First-principles data

When the (100) face of C54 TiGe2 (d_slab = 5.0 Å) is calculated with optB88-vdW (remark: doubtful: it includes the strain energy of another functional's geometry), the surface formation energy is 1.47 J m⁻².
When the (001) face of B-Ta2O5 (d_slab = 10.7 Å) is calculated with PET-OMAD-S (machine-learned potential), the surface formation energy is 1.68 J m⁻².
When the (100) face of Ti2CSi (Imm2, orthorhombic) (d_slab = 4.4 Å) is calculated with PET-OMAD-S (machine-learned potential), the surface formation energy is 2.34 J m⁻².
We ran revPBE+D3(BJ) on the (111) face of antifluorite Li2S (Fm-3m, cubic) (d_slab = 16.5 Å) (remark: doubtful: it includes the strain energy of another functional's geometry) and found that its surface formation energy is 0.79 J m⁻².